DFT results

Crystal; Symmetry; Functional; Result
GaAlO3; Pna21; DFT-r2SCAN; "second-order elastic constant C44 95.4 GPa; second-order elastic constant C55 78.9 GPa; second-order elastic constant C66 118 GPa"
cesium beryllium phosphate (CsBePO4); Pnma; DFT-r2SCAN; "second-order elastic constant C11 69.2 GPa; second-order elastic constant C12 35.2 GPa; second-order elastic constant C13 53.6 GPa; second-order elastic constant C22 192 GPa; second-order elastic constant C23 73.3 GPa; second-order elastic constant C33 184 GPa"